* migration of the cyclo[CCHCHCHCH] ligand from Ir(cyclo[CCHCHCHCH])(cod)* onto the Ir(100) surface, leaving Ir(cod)*, cod: 1,5-cyclooctadiene: harmonic transition-state theory on RPBE//rev-vdW-DF2 (remark: an adsorbate's ring lies on the surface, and has nearly left its metal; only an estimate, as no saddle converged) log10 of the forward rate constant in s⁻¹ (200 °C) 10.0, log10 of the forward rate constant in s⁻¹ (300 °C) 10.5, log10 of the forward rate constant in s⁻¹ (400 °C) 10.8
* reaction Ru(acac)2(CO)2* + O* → Ru(CH3C(O)CHC(CH2)O)(acac)(CO)2* + OH* on Ru(10-15) precovered with 5.9 O per nm², 1.69 nm² cell, acac: acetylacetonate: harmonic transition-state theory on optB88-vdW//rev-vdW-DF2 (remark: the same calculation in rev-vdW-DF2 missed its lab check on clean surfaces' barriers; the layer rearranges into a higher form than its reference, and a lower one may exist; the search may have missed a lower arrangement of the layer; may be too fast, as any rise to the separated fragments isn't counted) log10 of the forward rate constant in s⁻¹ (200 °C, per site at unit coverages) -1.4, log10 of the forward rate constant in s⁻¹ (300 °C, per site at unit coverages) 1.2, log10 of the forward rate constant in s⁻¹ (400 °C, per site at unit coverages) 2.9